Calculated properties

| Formula | Space group | Theory | Binding energy of the first direct exciton [eV] | Energy of the first bright exciton [eV] | n_BSE(589 nm) |
|---|---|---|---|---|---|
| Sr3V2O8 | R-3m | HSE06+BSE | 1.957 | 3.663 | 2.008 |